First-principles data

r2SCAN run on Hf2Si(001) surface [I4/mcm, #140] finished: surface energy = 2.38 J/m²